First-principles data

wolframite-type indium tantalate was studied in HSE06, where its calculated energy band gap equals 5.32 eV.